Simulation summary

We ran r2SCAN+rVV10 on tetrakis(tert-butoxo)hafnium adsorbed on a full inhibitor layer of butanethiol (bound by BuSH → C4H9* + S* + ½ H2; 2.7 per nm²), less one molecule per cell, on clean (110) facet of W (1.48 nm² of surface per supercell) and found that its shortest distance from the molecule's H to the surface's W is 3.05 Å, its precursor Hf height relative to the top of the undisturbed layer (highest heavy atom) is 1.7 Å and its net charge of the adsorbed molecule by Bader charge analysis is -0.06 e.